| formula | symmetry | theory | remark | mixing energy relative to InGa₃As₃Sb and InAl₃As₃Sb in the Cm structure [meV atom⁻¹] |
|---|---|---|---|---|
| monoclinic AlAs₃Ga₂InSb | Cm, No. 8 | rSCAN | doubtful: it includes the strain energy of another functional's geometry | -2.683 |